Al5BO9 (Cmc21): theory against experiment

Lattice thermal conductivity at 300 K
- calculated, Boltzmann equation in PET-MAD, on a structure that the potential relaxed and DFT didn't, by the Boltzmann equation in a learned potential: 8.89 W/(m K)
- expt.: 4.96 W/(m K) (thermal conductivity, ceramic, 298 K, 99% dense)